Simulation summary

[LAK on r2SCAN geometries] amorphous phase of InGaZnO4 (3 K/ps quench), Ga atom (bonded to 4 O; 3.55 Å from the defect) at interstitial H (charge -1; as a hydroxyl; nearest metals Zn at 2.3 Å, Zn at 2.6 Å, Zn at 2.6 Å, In at 2.7 Å and Zn at 2.9 Å) (remark: such values missed their lab check; a learned potential made the glass; metals trap two of the electrons, and in HSE06 such forms are almost never as stable as charge +1; includes a lasting rearrangement of the glass): gallium-71 quadrupolar coupling C_Q = 17.8 MHz